DFT results

[r2SCAN meta-GGA] LiLu2Os3 (space group P63/mmc), non-spin-polarized: bulk modulus B0 = 165 GPa
[r2SCAN meta-GGA] CsPPt2 (space group P4/nmm): bulk modulus B0 = 52 GPa
[r2SCAN meta-GGA] Mg2N5Ti3 (space group I41/a): bulk modulus B0 = 236 GPa
[r2SCAN meta-GGA] AlOs2V (space group P4/mmm): bulk modulus B0 = 289 GPa